Calculations on ordered MgSn₀.₅Si₀.₅N₂ (No. 7) with PET-MAD-S 1.6 (machine-learned potential) yield a ΔE_f of -0.90 eV atom⁻¹.
Calculations on a sheet of AuSbS2 (P4mm) (1 layer) with PET-MAD-S 1.6 (machine-learned potential) (remark: doubtful: it includes the strain energy of another functional's geometry) yield a ΔE_f of 0.13 eV atom⁻¹.